the surface reaction Al(CH3CH(CH3)O)(CH3)(ads) → Al(CH3)(ads) + CH3CH(CH3)O(ads) on the Al termination of Al3Ti(110) was studied in harmonic transition-state theory on r2SCAN+rVV10//rev-vdW-DF2 (remark: the same calculation in rev-vdW-DF2 missed its lab check on barriers; the saddle has no imaginary mode on a rigid slab), where its log10(kf/s⁻¹) at 200 °C equals 6.3, its log10(kf/s⁻¹) at 300 °C equals 7.4, its log10(kf/s⁻¹) at 400 °C equals 8.1 and its log10(k_rev/s⁻¹) at 300 °C, per site at unit coverages equals 10.0. iodine transfer from adsorbed SiI3N(C(CH3)(NCH3))(CH3) to the Si-terminated (011) face of IrSi (axis order b < a < c) to form SiI2N(C(CH3)(NCH3))(CH3)* + I* was studied in harmonic transition-state theory on rev-vdW-DF2 (remark: this method missed its lab check on barriers; a lower, chelated state may have been missed), where its log10(kf/s⁻¹) at 200 °C equals 12.1, its log10(kf/s⁻¹) at 300 °C equals 12.1 and its log10(kf/s⁻¹) at 400 °C equals 12.2. Within harmonic transition-state theory on rev-vdW-DF2, NH2* -> NH* + H* on PtSi(011) with Si termination, in the b < a < c setting (remark: this method missed its lab check on barriers) is found to have a log10(kf/s⁻¹) at 200 °C of -5.8, a log10(kf/s⁻¹) at 300 °C of -2.6 and a log10(kf/s⁻¹) at 400 °C of -0.3. Within harmonic transition-state theory on rev-vdW-DF2, the reaction SiF2(CH3)2* → SiF2CH3* + CH3* on Mo(110) (remark: this method missed its lab check on barriers; DFT didn't follow the whole path) is found to have a log10(kf/s⁻¹) at 200 °C of 5.3, a log10(kf/s⁻¹) at 300 °C of 6.2, a log10(kf/s⁻¹) at 400 °C of 6.9, a log10(k_rev/s⁻¹) at 300 °C, per site at unit coverages of -2.1 and a log10 of the probability of reaction per surface impingement from the gas at 300 °C of -6.0. Within harmonic transition-state theory on rev-vdW-DF2, the elementary step SiIN(CH3)2* + * → SiN(CH3)2* + I* on C54-TiSi2(111) with Si termination (remark: this method missed its lab check on barriers) is found to have a log10(kf/s⁻¹) at 200 °C of 9.2, a log10(kf/s⁻¹) at 300 °C of 10.0, a log10(kf/s⁻¹) at 400 °C of 10.6 and a log10(k_rev/s⁻¹) at 300 °C, per site at unit coverages of 9.4. Within harmonic transition-state theory on RPBE//rev-vdW-DF2, the bond scission of adsorbed CH3OH that gives CH3O* and H* on ruthenium (10-15) is found to have a log10(kf/s⁻¹) at 200 °C of 8.8, a log10(kf/s⁻¹) at 300 °C of 9.5, a log10(kf/s⁻¹) at 400 °C of 10.0, a log10(k_rev/s⁻¹) at 300 °C, per site at unit coverages of 2.1 and a log10 of the probability of reaction per surface impingement from the gas at 300 °C of -3.5. Within harmonic transition-state theory on RPBE//rev-vdW-DF2, conversion of surface-bound cyclo[C(C)CHCHCHCH] to cyclo[C(C)CCHCHCH] by O adatoms, with OH* as co-product, on Ir(111) is found to have a log10 of the forward reaction rate per site in s⁻¹ at unit coverages and 200 °C of 1.0, a log10 of the forward reaction rate per site in s⁻¹ at unit coverages and 300 °C of 3.3, a log10 of the forward reaction rate per site in s⁻¹ at unit coverages and 400 °C of 4.9 and a log10(k_rev/s⁻¹) at 300 °C, per site at unit coverages of 5.5. Within harmonic transition-state theory on optB88-vdW//rev-vdW-DF2, the surface reaction Ir(CH2CHCH2)(CO)3_ads → Ir(CH2CHCH)(CO)3_ads + H_ads on IrAl(110), Al/Ir termination (remark: the same calculation in rev-vdW-DF2 missed its lab check on barriers) is found to have a log10(kf/s⁻¹) at 200 °C of 4.5, a log10(kf/s⁻¹) at 300 °C of 6.1, a log10(kf/s⁻¹) at 400 °C of 7.2, a log10(k_rev/s⁻¹) at 300 °C, per site at unit coverages of 5.6 and a log10 of the probability of reaction per surface impingement from the gas at 300 °C of 0.0. the reaction SiClF3* → SiClF2* + F* on Si-terminated CoSi2(111) was studied in harmonic transition-state theory on optB88-vdW//rev-vdW-DF2 (remark: the same calculation in rev-vdW-DF2 missed its lab check on barriers), where its log10(kf/s⁻¹) at 200 °C equals 0.6, its log10(kf/s⁻¹) at 300 °C equals 2.6, its log10(kf/s⁻¹) at 400 °C equals 4.1, its log10(k_rev/s⁻¹) at 300 °C, per site at unit coverages equals -0.6 and its log10 of the probability of reaction per surface impingement from the gas at 300 °C equals -10.3. Co(PF3)2* → Co(PF3)* + PF3* on Co/Si-terminated CoSi(100) was studied in harmonic transition-state theory on rev-vdW-DF2 (remark: this method missed its lab check on barriers; a bond is so stretched that an adsorbate may be little more than its pieces; no saddle, as the path falls straight to the products), where its log10(kf/s⁻¹) at 200 °C equals 12.1, its log10(kf/s⁻¹) at 300 °C equals 12.1 and its log10(kf/s⁻¹) at 400 °C equals 12.1. Within harmonic transition-state theory on rev-vdW-DF2, the bond scission of adsorbed Al(CH3)F2 that gives Al(CH3)F* and F* on rhodium (211) (remark: this method missed its lab check on barriers) is found to have a log10(kf/s⁻¹) at 200 °C of 2.7, a log10(kf/s⁻¹) at 300 °C of 4.5, a log10(kf/s⁻¹) at 400 °C of 5.8, a log10(k_rev/s⁻¹) at 300 °C, per site at unit coverages of 10.5 and a log10 of the probability of reaction per surface impingement from the gas at 300 °C of 0.0. the reaction BHN(C(CH3)(NCH(CH3)2))(CH(CH3)2)* → BN(C(CH3)(NCH(CH3)2))(CH(CH3)2)* + H* on Cu(111) was studied in harmonic transition-state theory on optB88-vdW//rev-vdW-DF2 (remark: the same calculation in rev-vdW-DF2 missed its lab check on barriers), where its log10(kf/s⁻¹) at 200 °C equals 10.2, its log10(kf/s⁻¹) at 300 °C equals 10.8, its log10(kf/s⁻¹) at 400 °C equals 11.2 and its log10(k_rev/s⁻¹) at 300 °C, per site at unit coverages equals 9.8. the reaction Al(C2H5)2* + RuCl4* → Al(C2H5)2Cl* + RuCl3* on Al-terminated RuAl(100) was studied in harmonic transition-state theory on RPBE//rev-vdW-DF2, where its log10 of the forward reaction rate per site in s⁻¹ at unit coverages and 200 °C equals 8.0, its log10 of the forward reaction rate per site in s⁻¹ at unit coverages and 300 °C equals 8.8 and its log10 of the forward reaction rate per site in s⁻¹ at unit coverages and 400 °C equals 9.3. the reaction TiHBr3* + H* → TiBr3* + H2* on Al-terminated γ-TiAl(110) was studied in harmonic transition-state theory on r2SCAN+rVV10//rev-vdW-DF2 (remark: the same calculation in rev-vdW-DF2 missed its lab check on barriers; the saddle is only one stage's, and another may be higher; a lower path, on which other bonds change too, may exist; DFT didn't follow the whole path; the slab's lower magnetic state isn't used), where its log10 of the forward reaction rate per site in s⁻¹ at unit coverages and 200 °C equals -2.6, its log10 of the forward reaction rate per site in s⁻¹ at unit coverages and 300 °C equals 0.2 and its log10 of the forward reaction rate per site in s⁻¹ at unit coverages and 400 °C equals 2.2. Within harmonic transition-state theory on rev-vdW-DF2, C2H5* → CH3* + CH2* on Si-terminated RhSi(011) (MnP-type, b < a < c) (remark: this method missed its lab check on barriers) is found to have a log10(kf/s⁻¹) at 200 °C of -10.2, a log10(kf/s⁻¹) at 300 °C of -6.2, a log10(kf/s⁻¹) at 400 °C of -3.3 and a log10(k_rev/s⁻¹) at 300 °C, per site at unit coverages of -4.3. Within harmonic transition-state theory on RPBE//rev-vdW-DF2, the reaction Ta(N(CH3)2)5(NH2)* → Ta(N(CH3)2)5(NH)* + H* on N-terminated ε-TaN(10-11) is found to have a log10(kf/s⁻¹) at 200 °C of 4.1, a log10(kf/s⁻¹) at 300 °C of 5.5, a log10(kf/s⁻¹) at 400 °C of 6.5 and a log10(k_rev/s⁻¹) at 300 °C, per site at unit coverages of -5.3. dissociation of adsorbed CH2CHC into CHCHC* and H* on Al-terminated Al3Ta(110) was studied in harmonic transition-state theory on r2SCAN+rVV10//rev-vdW-DF2 (remark: the same calculation in rev-vdW-DF2 missed its lab check on barriers), where its log10(kf/s⁻¹) at 200 °C equals 0.8, its log10(kf/s⁻¹) at 300 °C equals 3.0, its log10(kf/s⁻¹) at 400 °C equals 4.5 and its log10(k_rev/s⁻¹) at 300 °C, per site at unit coverages equals 5.1. the bond scission of adsorbed CH3CO that gives CH3C* and O* on tungsten (110) was studied in harmonic transition-state theory on RPBE//rev-vdW-DF2, where its log10(kf/s⁻¹) at 200 °C equals 11.9, its log10(kf/s⁻¹) at 300 °C equals 12.2, its log10(kf/s⁻¹) at 400 °C equals 12.3 and its log10(k_rev/s⁻¹) at 300 °C, per site at unit coverages equals -4.8. MoF4* → MoF3* + F* on the Si-terminated (10-11) surface of hexagonal MoSi2 was studied in harmonic transition-state theory on r2SCAN+rVV10//rev-vdW-DF2 (remark: the same calculation in rev-vdW-DF2 missed its lab check on barriers; the surface itself rearranges), where its log10(kf/s⁻¹) at 200 °C equals 9.8, its log10(kf/s⁻¹) at 300 °C equals 10.6 and its log10(kf/s⁻¹) at 400 °C equals 11.1. dissociation of adsorbed SiHI into SiI* and H* on Si-terminated NbSi2(10-12) was studied in harmonic transition-state theory on r2SCAN+rVV10//rev-vdW-DF2 (remark: the same calculation in rev-vdW-DF2 missed its lab check on barriers), where its log10(kf/s⁻¹) at 200 °C equals 13.0, its log10(kf/s⁻¹) at 300 °C equals 13.1 and its log10(kf/s⁻¹) at 400 °C equals 13.1. the elementary step CH2CCHCHCHCHCHCH* + * → CHCHCHCHCHCHCCH* + H* on θ-CuAl2(001) with Al termination was studied in harmonic transition-state theory on optB88-vdW//rev-vdW-DF2 (remark: the same calculation in rev-vdW-DF2 missed its lab check on barriers), where its log10(kf/s⁻¹) at 200 °C equals -4.4, its log10(kf/s⁻¹) at 300 °C equals -1.3, its log10(kf/s⁻¹) at 400 °C equals 0.9 and its log10(k_rev/s⁻¹) at 300 °C, per site at unit coverages equals -0.3. Within harmonic transition-state theory on RPBE//rev-vdW-DF2, the surface reaction CH3CH2CH2_ads → CH3CHCH2_ads + H_ads on NiSi(111), Ni/Si termination (remark: the barrier may be too low, as DFT didn't follow the whole path) is found to have a log10(kf/s⁻¹) at 200 °C of -2.8, a log10(kf/s⁻¹) at 300 °C of -0.1, a log10(kf/s⁻¹) at 400 °C of 1.8 and a log10(k_rev/s⁻¹) at 300 °C, per site at unit coverages of 0.5. Within harmonic transition-state theory on r2SCAN+rVV10//rev-vdW-DF2, the reaction MoBr4* → MoBr3* + Br* on Si-terminated Mo3Si(110) (remark: the same calculation in rev-vdW-DF2 missed its lab check on barriers; it probably has a faster way to split) is found to have a log10(kf/s⁻¹) at 200 °C of 11.0, a log10(kf/s⁻¹) at 300 °C of 11.3, a log10(kf/s⁻¹) at 400 °C of 11.5, a log10(k_rev/s⁻¹) at 300 °C, per site at unit coverages of 5.5 and a log10 of the probability of reaction per surface impingement from the gas at 300 °C of 0.0. the surface reaction AlHBr_ads → AlH_ads + Br_ads on Al3Sc(111), Al/Sc termination was studied in harmonic transition-state theory on optB88-vdW//rev-vdW-DF2 (remark: the same calculation in rev-vdW-DF2 missed its lab check on barriers), where its log10(kf/s⁻¹) at 200 °C equals 10.6, its log10(kf/s⁻¹) at 300 °C equals 11.0, its log10(kf/s⁻¹) at 400 °C equals 11.3 and its log10(k_rev/s⁻¹) at 300 °C, per site at unit coverages equals 10.4.